Relaxed structures from a DFT study of Mn on Al's site at the As core of the 90° Shockley partial in AlAs (F-43m)

They can include metastable forms and reference structures, such as a clean host or a free molecule. Learned potentials proposed many of the starting structures, and made any amorphous part.

The defect in the dipole's cell (Al287As288Mn, charge -1, net moment 5 μB), relaxed in r2SCAN:
576
Lattice="19.6482 -19.728 0.0167 22.0094 19.728 -0.0284 0 0 16.0645" pbc="T T T"
Al 22.732 -16.024 0.011
As 10.992 -10.251 0.018
As 17.981 -10.266 0.006
Al 20.303 -9.449 0.005
As 20.34 -6.986 0.006
As 27.23 -7.006 0.004
Al 22.66 -6.161 0.003
Al 29.54 -6.213 0.025
Al 8.61 -6.121 0.016
As 29.609 -3.755 0.026
As 36.266 -3.794 -0.002
As 8.516 -3.665 0.016
As 22.789 -3.698 0
Al 3.811 -2.862 0.009
Al 18.212 -2.867 0.001
Al 25.113 -2.865 -0.004
As 18.584 -0.425 -0.005
Al 1.097 0.417 0.013
Al 7.929 0.403 0.037
As 35.482 2.846 0.006
As 21.204 2.875 -0.003
Al 23.538 3.709 -0.002
Al 16.692 3.756 0
As 30.657 6.136 0.024
As 16.758 6.198 0.009
As 23.643 6.17 0.001
Al 19.054 7.002 0.003
Al 25.976 6.983 0.008
Al 32.994 6.987 0
As 12.155 9.421 -0.007
As 26.004 9.45 0.001
As 19.069 9.453 0.009
Al 14.455 10.223 0.033
Al 21.369 10.282 -0.002
Al 28.33 10.282 0.011
As 21.322 12.742 -0.006
As 28.299 12.748 -0.007
Al 16.713 13.488 0
Al 23.63 13.567 -0.011
As 23.51 16.027 -0.024
Al 18.872 16.833 -0.022
As 3.435 -0.416 0.071
Al 30.675 3.651 0.11
As 14.422 12.67 0.083
Al 31.92 -2.969 0.232
Al 13.978 0.615 0.251
As 32.433 -0.571 0.744
Al 11.652 0.606 1.36
As 34.757 -0.611 1.73
As 12.259 -3.572 1.858
As 28.863 -0.537 1.948
Al 24.38 0.421 1.939
As 10.971 2.932 1.921
As 16.976 -16.841 2.01
Al 19.288 -16.015 2.015
As 19.174 -13.557 2.014
As 26.067 -13.527 1.99
Al 14.494 -12.735 2.016
Al 21.485 -12.739 2.013
As 14.486 -10.257 2.012
As 21.449 -10.28 2.011
As 28.338 -10.279 1.999
Al 23.756 -9.455 2.012
Al 30.653 -9.521 2.013
Al 9.83 -9.393 2.033
Al 16.82 -9.437 2.016
As 30.64 -7.089 2.021
As 16.86 -6.969 2.02
As 23.782 -7.001 2.01
As 9.842 -6.9 2.022
Al 19.197 -6.156 2.015
Al 26.09 -6.198 2.008
Al 12.193 -6.055 1.952
As 5.029 -3.668 2.025
As 19.331 -3.694 2.02
As 26.176 -3.746 2.003
Al 35.126 -3.033 2.019
Al 21.672 -2.859 2.006
Al 28.474 -2.942 2.015
Al 14.703 -2.814 1.986
As 22.025 -0.41 1.989
Al 17.548 0.409 2.034
Al 39.311 0.432 1.969
As 4.227 2.87 1.998
As 17.773 2.87 2.008
As 24.71 2.873 1.993
Al 34.2 3.641 2.012
Al 20.077 3.703 2.01
Al 27.087 3.667 2.004
Al 6.491 3.754 1.962
Al 13.237 3.794 1.971
As 27.153 6.143 2.009
As 34.177 6.13 1.997
As 13.298 6.229 2.007
As 20.184 6.163 2.011
Al 8.716 7.009 1.958
Al 15.606 6.987 2.016
Al 22.494 6.997 2.009
Al 29.499 6.963 2.047
As 15.613 9.43 2.033
As 22.525 9.46 2.008
As 29.518 9.453 2.019
Al 17.907 10.254 2.017
Al 24.843 10.288 2.008
As 17.864 12.707 2.017
As 24.81 12.754 2
Al 20.153 13.549 2.002
Al 27.131 13.596 2.003
As 20.032 16.008 1.987
Al 22.319 16.85 1.982
As 21.983 19.305 1.983
Al 32.923 -6.278 2.129
Al 7.355 -2.79 2.058
As 15.273 -0.42 2.064
Al 4.642 0.423 2.053
As 31.845 2.844 2.113
As 7.022 -0.342 2.178
As 32.863 -3.843 2.283
Mn 31.084 0.473 2.593
As 11.796 -0.387 3.676
Al 11.202 -2.757 3.928
As 38.099 -0.419 3.918
Al 27.729 0.38 3.878
Al 35.707 0.416 3.862
Al 9.868 3.783 3.95
As 20.442 -16.852 4.021
Al 22.744 -16.025 4.026
As 15.681 -13.562 4.019
As 22.63 -13.569 4.021
Al 18.006 -12.739 4.021
Al 24.929 -12.745 4.015
As 10.994 -10.265 4.034
As 17.981 -10.275 4.019
As 24.884 -10.295 4.017
Al 20.303 -9.455 4.019
Al 27.188 -9.499 4.011
Al 13.318 -9.393 4.013
As 27.182 -7.062 4.019
As 20.342 -6.995 4.018
As 13.338 -6.904 3.993
Al 29.497 -6.336 4.03
Al 22.658 -6.164 4.016
Al 15.699 -6.118 4.027
Al 8.684 -6.003 4.033
As 29.471 -3.923 4.015
As 36.274 -3.77 4.044
As 15.803 -3.652 4.037
As 22.783 -3.705 4.013
As 8.713 -3.487 4.038
Al 3.79 -2.872 4.023
Al 18.186 -2.851 4.024
Al 25.102 -2.88 4.007
As 3.44 -0.42 4.015
As 25.405 -0.426 3.981
Al 1.119 0.422 3.996
Al 14.093 0.392 4.038
Al 20.923 0.42 4.028
As 28.248 2.818 4.023
As 14.328 2.864 3.965
As 21.219 2.874 4.013
As 35.452 2.867 3.996
As 7.566 3.013 3.996
Al 16.627 3.686 4.008
Al 23.552 3.705 4.003
Al 37.789 3.701 3.983
As 16.725 6.146 4.021
As 9.859 6.228 3.96
As 23.657 6.172 4.011
Al 12.157 7.014 4.009
Al 19.028 6.971 4.016
Al 25.989 6.995 4.012
Al 32.995 6.971 4.012
As 12.15 9.45 4.019
As 19.055 9.428 4.019
As 26.027 9.471 4.011
Al 14.463 10.21 4.046
Al 21.356 10.268 4.015
Al 28.357 10.322 4.019
As 21.314 12.729 4.009
As 28.361 12.811 4.006
Al 16.715 13.503 4.033
Al 23.62 13.558 4.005
As 23.495 16.016 3.992
Al 18.869 16.856 3.983
As 18.581 -0.409 4.081
Al 30.672 3.618 4.102
As 30.656 6.113 4.08
As 14.443 12.645 4.087
Al 31.67 -3.021 4.309
Al 8.046 0.613 4.271
As 31.128 -0.648 4.916
Al 10.367 0.603 5.382
As 28.82 -0.637 5.821
As 34.786 -0.48 5.918
Al 39.292 0.42 5.929
As 10.982 2.935 5.937
As 16.958 -16.851 6.021
Al 19.278 -16.026 6.028
As 19.166 -13.565 6.031
As 26.064 -13.527 6.038
Al 14.512 -12.721 6.027
Al 21.48 -12.747 6.03
As 21.442 -10.287 6.03
As 28.339 -10.281 6.02
As 14.492 -10.249 6.017
Al 23.749 -9.463 6.023
Al 30.648 -9.507 6.046
Al 9.83 -9.398 6.04
Al 16.826 -9.438 6.026
As 16.868 -6.976 6.021
As 23.769 -7.01 6.027
As 9.841 -6.905 6.038
Al 19.203 -6.16 6.025
Al 26.078 -6.222 6.028
Al 12.189 -6.057 6.022
As 26.139 -3.775 6.029
As 5.005 -3.7 6.022
As 19.338 -3.702 6.022
As 12.249 -3.57 6.023
Al 28.446 -3.052 6.018
Al 21.676 -2.866 6.023
Al 35.115 -2.943 6.035
Al 7.319 -2.807 6.028
As 22.037 -0.419 6.03
Al 24.358 0.434 6.003
As 4.218 2.875 6.023
As 17.75 2.865 6.02
As 24.695 2.884 6.017
Al 13.27 3.724 5.982
Al 20.067 3.692 6.016
Al 27.058 3.689 6.003
Al 34.275 3.692 6.042
Al 6.49 3.753 6.03
As 13.293 6.177 6.003
As 20.177 6.155 6.023
As 27.142 6.159 6.025
As 34.198 6.162 6.02
Al 8.718 7.003 5.981
Al 15.595 6.97 6.03
Al 22.491 6.986 6.017
As 22.521 9.45 6.02
As 29.512 9.468 6.035
Al 17.907 10.238 6.028
Al 24.839 10.274 6.018
As 17.873 12.688 6.027
As 24.8 12.738 6.011
Al 20.155 13.553 6.014
Al 27.119 13.573 6.008
As 20.032 16.017 5.994
Al 22.321 16.857 5.997
As 21.999 19.316 5.971
As 30.641 -7.071 6.056
Al 32.945 -6.309 6.115
Al 14.663 -2.792 6.063
As 6.748 -0.409 6.102
Al 4.474 0.413 6.061
Al 17.38 0.418 6.073
Al 29.482 6.986 6.058
As 15.608 9.418 6.052
As 32.909 -3.878 6.203
As 14.994 -0.347 6.186
As 31.95 2.829 6.166
Al 32.566 0.436 6.52
As 10.22 -0.404 7.681
Al 10.836 -2.783 7.936
Al 27.924 0.407 7.928
Al 35.95 0.392 7.877
As 20.434 -16.854 8.038
Al 22.733 -16.024 8.043
As 15.68 -13.557 8.039
As 22.634 -13.562 8.039
Al 18.006 -12.734 8.041
Al 24.924 -12.702 8.032
As 17.977 -10.27 8.039
As 24.898 -10.253 8.033
Al 20.301 -9.451 8.038
Al 27.21 -9.458 8.027
Al 13.324 -9.426 8.03
As 13.366 -6.952 8.008
As 20.338 -6.988 8.039
As 27.23 -7.004 8.037
Al 22.658 -6.162 8.037
Al 8.609 -6.122 8.048
Al 15.717 -6.146 8.032
As 36.272 -3.798 8.024
As 8.516 -3.666 8.049
As 15.85 -3.69 8.028
As 22.786 -3.699 8.037
Al 3.811 -2.862 8.04
Al 18.211 -2.869 8.034
Al 25.109 -2.867 8.03
As 18.583 -0.426 8.028
As 25.542 -0.42 7.966
As 38.259 -0.434 7.97
Al 1.098 0.417 8.041
Al 20.902 0.423 8.016
As 35.475 2.83 8.036
As 7.63 2.878 8.01
As 21.205 2.875 8.028
As 28.247 2.851 8.006
As 14.408 3.013 8.016
Al 23.538 3.71 8.023
Al 37.797 3.706 8.014
Al 9.885 3.764 7.951
Al 16.692 3.756 8.032
As 9.856 6.207 7.984
As 16.757 6.198 8.04
As 23.642 6.17 8.031
Al 12.163 6.979 8.012
Al 19.054 7.001 8.033
Al 25.974 6.982 8.033
Al 32.99 6.971 8.03
As 12.156 9.417 8.024
As 26.003 9.449 8.031
As 19.068 9.453 8.039
Al 21.368 10.282 8.029
Al 28.329 10.281 8.042
As 21.322 12.742 8.024
As 28.298 12.748 8.026
Al 16.717 13.483 8.031
Al 23.63 13.567 8.02
As 23.51 16.026 8.006
Al 18.878 16.829 8.008
As 10.989 -10.264 8.052
Al 29.541 -6.218 8.058
As 29.606 -3.753 8.056
As 3.435 -0.416 8.101
Al 7.929 0.403 8.069
Al 30.642 3.629 8.118
As 30.653 6.116 8.067
Al 14.459 10.211 8.064
As 14.431 12.654 8.112
Al 31.925 -3.018 8.26
Al 13.977 0.615 8.283
As 32.49 -0.615 8.804
Al 11.652 0.605 9.391
As 34.792 -0.619 9.792
As 12.258 -3.574 9.89
As 16.979 -16.843 10.041
Al 19.291 -16.015 10.047
As 19.175 -13.557 10.046
As 26.067 -13.527 10.023
Al 14.478 -12.761 10.049
Al 21.487 -12.737 10.045
As 14.475 -10.277 10.044
As 21.452 -10.277 10.043
As 28.338 -10.28 10.031
Al 30.654 -9.527 10.044
Al 16.812 -9.447 10.048
Al 23.76 -9.449 10.044
As 23.79 -6.992 10.043
Al 19.193 -6.16 10.048
Al 26.1 -6.186 10.041
Al 12.191 -6.058 9.984
As 26.197 -3.724 10.037
Al 21.668 -2.86 10.041
Al 14.701 -2.815 10.018
As 28.848 -0.477 9.985
As 22.017 -0.41 10.025
Al 24.368 0.427 9.975
Al 39.319 0.432 9.995
As 4.228 2.87 10.03
As 10.971 2.931 9.953
As 17.774 2.87 10.04
As 24.701 2.877 10.027
Al 34.197 3.583 10.048
Al 20.078 3.704 10.041
Al 27.071 3.676 10.036
Al 6.491 3.754 9.994
Al 13.238 3.793 10.004
As 27.146 6.148 10.041
As 34.15 6.083 10.031
As 13.299 6.228 10.039
As 20.183 6.164 10.042
Al 8.716 7.008 9.99
Al 15.607 6.984 10.049
Al 22.493 6.997 10.041
As 22.523 9.461 10.04
Al 17.909 10.251 10.049
Al 24.842 10.287 10.039
As 17.866 12.705 10.05
As 24.809 12.753 10.032
Al 20.155 13.547 10.034
Al 27.13 13.596 10.035
As 20.035 16.005 10.018
Al 22.322 16.849 10.013
As 21.988 19.304 10.013
Al 9.829 -9.397 10.064
As 30.644 -7.094 10.052
As 16.855 -6.977 10.053
As 9.841 -6.903 10.054
As 5.028 -3.668 10.057
As 19.328 -3.697 10.053
Al 35.149 -3.052 10.055
Al 28.506 -2.937 10.055
Al 7.355 -2.789 10.09
As 15.272 -0.421 10.096
Al 4.642 0.423 10.085
Al 17.546 0.409 10.065
Al 29.491 6.962 10.079
As 15.615 9.426 10.068
As 29.516 9.451 10.051
Al 32.934 -6.309 10.16
As 7.022 -0.342 10.21
As 31.765 2.783 10.181
As 32.889 -3.875 10.301
Al 31.079 0.408 10.522
As 11.795 -0.387 11.707
As 38.125 -0.423 11.949
Al 27.711 0.409 11.947
Al 35.749 0.418 11.917
Al 24.93 -12.743 12.047
As 24.886 -10.292 12.049
Al 27.19 -9.496 12.042
Al 13.316 -9.399 12.045
As 13.337 -6.908 12.025
Al 22.661 -6.162 12.049
As 29.491 -3.922 12.047
As 22.788 -3.703 12.045
Al 25.108 -2.879 12.043
Al 11.201 -2.757 11.96
As 3.442 -0.42 12.047
As 25.403 -0.422 12.013
Al 1.122 0.422 12.027
As 14.328 2.864 11.998
As 21.216 2.876 12.047
As 35.457 2.861 12.035
As 7.566 3.013 12.029
Al 16.627 3.686 12.04
Al 23.548 3.709 12.04
Al 37.796 3.702 12.015
Al 9.868 3.782 11.982
As 9.86 6.227 11.993
As 23.654 6.175 12.044
Al 12.158 7.012 12.042
Al 19.029 6.971 12.05
Al 25.986 6.996 12.049
Al 32.993 6.962 12.048
As 26.026 9.472 12.044
Al 21.356 10.267 12.048
Al 28.355 10.326 12.049
As 21.314 12.728 12.043
As 28.359 12.813 12.037
Al 23.62 13.557 12.037
As 23.495 16.015 12.024
Al 18.878 16.85 12.018
As 20.445 -16.851 12.053
Al 22.746 -16.024 12.057
As 15.68 -13.563 12.052
As 22.632 -13.568 12.052
Al 18.006 -12.739 12.052
As 10.992 -10.272 12.065
As 17.981 -10.276 12.051
Al 20.304 -9.455 12.051
As 27.186 -7.057 12.05
As 20.344 -6.994 12.05
Al 29.502 -6.34 12.06
Al 15.697 -6.121 12.058
Al 8.683 -6.003 12.064
As 36.283 -3.776 12.085
As 15.8 -3.654 12.068
As 8.713 -3.487 12.069
Al 3.79 -2.872 12.055
Al 18.183 -2.851 12.057
As 18.576 -0.409 12.114
Al 14.092 0.392 12.07
Al 20.917 0.422 12.063
As 28.222 2.837 12.068
As 16.725 6.145 12.056
As 30.65 6.112 12.11
As 12.151 9.448 12.052
As 19.055 9.428 12.053
Al 14.465 10.205 12.082
As 14.447 12.64 12.127
Al 16.72 13.497 12.067
Al 30.634 3.625 12.185
Al 31.703 -3.045 12.306
Al 8.045 0.613 12.303
As 31.19 -0.626 12.838
Al 10.367 0.603 13.414
As 28.881 -0.621 13.83
As 34.817 -0.478 13.948
As 14.493 -10.248 14.049
Al 24.355 0.437 14.041
Al 39.303 0.422 13.968
As 10.982 2.935 13.969
Al 13.27 3.725 14.014
As 13.293 6.177 14.036
Al 8.718 7.004 14.013
As 24.8 12.738 14.044
Al 20.155 13.553 14.049
Al 27.119 13.573 14.041
As 20.034 16.016 14.032
Al 22.323 16.856 14.031
As 22.006 19.316 14.004
As 16.962 -16.849 14.052
Al 19.281 -16.024 14.059
As 19.169 -13.564 14.062
As 26.064 -13.526 14.07
Al 14.514 -12.72 14.061
Al 21.482 -12.744 14.062
As 21.445 -10.284 14.061
As 28.34 -10.28 14.051
Al 23.752 -9.459 14.055
Al 30.649 -9.506 14.078
Al 9.83 -9.395 14.071
Al 16.827 -9.437 14.058
As 30.642 -7.07 14.089
As 16.869 -6.975 14.053
As 23.775 -7.005 14.059
As 9.841 -6.903 14.068
Al 32.941 -6.296 14.146
Al 19.204 -6.159 14.057
Al 26.086 -6.214 14.061
Al 12.189 -6.056 14.053
As 26.159 -3.764 14.059
As 5.005 -3.699 14.055
As 19.338 -3.702 14.052
As 12.248 -3.569 14.054
Al 28.472 -3.042 14.051
Al 21.677 -2.865 14.054
Al 35.117 -2.941 14.072
Al 7.319 -2.806 14.061
Al 14.663 -2.792 14.095
As 6.747 -0.408 14.135
As 22.036 -0.418 14.059
Al 4.473 0.413 14.094
Al 17.378 0.419 14.107
As 4.218 2.875 14.056
As 17.749 2.865 14.054
As 24.691 2.886 14.054
Al 20.067 3.693 14.051
Al 27.053 3.692 14.067
Al 34.275 3.695 14.08
Al 6.491 3.753 14.062
As 20.177 6.156 14.057
As 27.141 6.162 14.062
As 34.199 6.165 14.054
Al 15.595 6.971 14.065
Al 22.49 6.987 14.053
Al 29.48 6.995 14.092
As 15.608 9.419 14.09
As 22.521 9.45 14.054
As 29.511 9.474 14.062
Al 17.908 10.237 14.063
Al 24.839 10.275 14.052
As 17.874 12.687 14.065
As 32.902 -3.861 14.238
As 14.992 -0.346 14.218
As 31.951 2.828 14.197
Al 32.6 0.436 14.534
As 10.221 -0.403 15.714
Al 35.955 0.405 15.919
As 13.368 -6.946 16.039
Al 10.836 -2.783 15.968
As 25.554 -0.421 15.984
As 38.262 -0.431 16.003
Al 20.903 0.423 16.049
Al 27.953 0.395 15.996
As 28.274 2.846 16.046
As 7.63 2.878 16.043
As 14.407 3.014 16.049
Al 37.799 3.713 16.044
Al 9.885 3.765 15.984
As 9.856 6.209 16.016
Al 12.162 6.981 16.045
As 20.433 -16.853 16.071
As 22.633 -13.562 16.071
As 15.686 -13.55 16.071
Al 18.01 -12.73 16.072
Al 24.923 -12.702 16.064
As 24.898 -10.253 16.065
Al 27.21 -9.458 16.059
Al 13.328 -9.418 16.062
Al 15.719 -6.143 16.063
As 15.852 -3.687 16.06
